Simulation summary

I41/amd TiO₂ (anatase) as a freestanding (100) slab 8 cation layers thick, 7 adsorbed HF per face in a 2×1 cell (72 Å²) by r²SCAN+rVV10 (remark: not checked against measurements) => surface stress along the cell's 7.55 Å edge (positive if tensile) 0.47 N/m, surface stress perpendicular to the cell's 7.55 Å edge (positive if tensile) 0.66 N/m, magnitude of the shear surface stress along the cell's 7.55 Å edge 0.12 N/m